Q: What does DFT (PBEsol) give for ordered BeSnP₁.₅As₀.₅ [#5]?
A: The calculated electronic band gap is 0.66 eV.

Q: What does WC give for orthorhombic tridymite (SiO2) [C2221] (+2% uniaxial strain along [100])?
A: The calculated electronic band gap is 6.08 eV.
Experiment gives unstrained SiO2 (quartz, P3121) a band gap of 9.0 eV (approximate).

Q: What does HSEsol give for WCoY₂O₆ [#148]?
A: The calculated electronic band gap is 1.07 eV.

Q: What does HISS give for Al₄Nb₂Nd [#139]?
A: The calculated electronic band gap is 0.00 eV.